Formula  Space group  Case  Functional  Remark  Result
Ag2BiPO6  R3, #146  +1.2% uniaxial strain along [0001]  LDA  doubtful  DOS within ~0.2 eV of EF 0.186 states/eV per atom
CoAg  P-6m2  -  PET-OMat-S (machine-learned potential)  -  lowest zone-center optical phonon frequency (negative if imaginary) 84.42 cm⁻¹
CrTiNbN3  P3m1, #156  +2% biaxial strain in the (11-20) plane  GGA-PBEsol  -  magnetic moment per atom 0.4 μB/atom
SnSi2O6  C2, #5  -1.2% biaxial strain in the (010) plane  HSEsol  -  calculated min. direct gap 5.249 eV